Simulation summary

We ran r²SCAN on HSE06 geometries on a nearest-neighbor Cl_O–V_Al pair in alpha-Al2O3 (charge -1, spin 1/2, about C1 symmetry, nucleus: Al with 6 O at 1.76 to 2.08 Å, 1.95 Å from the atom with the most spin) and found that its quadrupole coupling constant C_Q(²⁷Al) is -5.08 MHz and its atomic spin population (Voronoi partitioning) is -0.006 electrons.
When Ruddlesden-Popper Ba2HfO4 ((001) film at 0% biaxial strain, space group I4/mmm) is calculated with HSE06 on r²SCAN+rVV10 geometries (remark: not checked against measurements), the calculated band-gap energy is 4.90 eV.